DFT results

amorphous SiO2 with 4.1 OH per nm², reaction O-[C3H9Si]* + WCl5 → O-WCl4* + [C3H9Si]Cl at a full inhibitor layer of (dimethylamino)trimethylsilane (bound by SiMe3(NMe2) + H* → SiC3H9* + C2H7N; 2.8 per nm²), less one molecule per cell,, 1.45 nm² cell, gas at 10 Pa by transition-state theory on optB88-vdW//r²SCAN+rVV10 (remark: not checked against measurements; an unconfirmed saddle; one patch of a glass that a learned potential made; the slab has a lower form; with estimated vibrations) => lg(k/s⁻¹) for the reaction starting from the adsorbed state, 400 °C 0.3